First-principles data

PBE gives ordered Rb0.5K0.5Cu in Fm-3m, No. 225 (P = 2 GPa) a D(E) averaged from about 0.2 eV below to about 0.2 eV above EF of 0.105 states/eV per atom.
LDA (VWN) gives Ge2SbGaTe5 in P3m1, No. 156 (+2.4% biaxial strain parallel to (0001)) a calculated Eg of 0.0 eV.
PBE predicts that NbZrV2Si4 in Pmm2 has a D(E) averaged from about 0.2 eV below to about 0.2 eV above EF of 0.692 states/eV per atom.
MACE-MPA-0 (machine-learned potential) gives Al2CuNi in P4/mmm, No. 123 an E_form of -0.4 eV per atom.
PBEsol gives skutterudite Ru4LaP12 (uniaxial strain ∥ [001]: -0.5%) an average volume per atom of 15 Å3/atom.
PBE gives In2NAs in R3m, No. 160 an average volume per atom of 22 Å3/atom.
HSE06 predicts that NbTiO4 in P-4m2, No. 115 (P = 1.5 GPa) has a maximum site-projected spin moment of 0.581 μB.
revPBE predicts that Ti3NbO8 in P63mc, No. 186 (remark: doubtful) has a D(E) averaged from about 0.4 eV below to about 0.4 eV above EF of 0.331 states/eV per atom.
r²SCAN gives Ta2ZrC3 in P-3m1, No. 164 (uniaxial strain ∥ [0001]: +0.8%) a lowest zone-centre optic mode frequency (negative when imaginary) of 93.64 cm⁻¹.
PET-OMat-S (machine-learned potential) gives ordered Sn0.5Ge0.5C7 in P-42m, No. 111 an average volume per atom of 8 Å3/atom.
optB88-vdW predicts that SnMoS2Se2 in P3m1 has a D(E) averaged from about 0.2 eV below to about 0.2 eV above EF of 0.278 states/eV per atom.
vdW-DF-cx predicts that cubic BaTiO3 in Pm-3m (+0.75% shear strain between [001] and [110]) (remark: doubtful) has a harmonic mean of the directional hole effective masses of 1.115 m0.
r²SCAN gives ordered Cd0.5Mg0.5O in P4/nmm, No. 129 a D(E) averaged from about 0.2 eV below to about 0.2 eV above EF of 0.090 states/eV per atom.
PBEsol predicts that BaCl2 in P-62m has a C33 of 54.47 GPa and a C44 of 17.46 GPa.
PBE+D3(BJ) predicts that AlInO3 in R32, No. 155 (-0.75% biaxial strain parallel to (11-20)) (remark: doubtful) has a harmonic mean of the directional hole effective masses of 1.918 m0.
PBEsol predicts that ZnB2CSi in Pmn21, No. 31 has a D(E) averaged from about 0.2 eV below to about 0.2 eV above EF of 0.114 states/eV per atom.